## TaNdNaKO5 (P4/nmm), 300 K
r2SCAN results
lattice thermal conductivity κL in the a direction: 3.1 W/(m K)
κL along b: 3.1 W/(m K)
lattice thermal conductivity along the c axis: 2.0 W/(m K)